Computed values

* NbOI2-type monolayer NbOI2, at +4% strain along the metal-oxygen chain axis with the other axis held, uniform polarization reversal at fixed lattice: LDA (remark: not checked against measurements) switching barrier 76.51 meV per 8-atom cell
* monolayer of TiOBr2 isostructural with NbOI2, uniform polarization reversal at fixed lattice: r2SCAN+rVV10 (remark: not checked against measurements) switching barrier 92.34 meV per 8-atom cell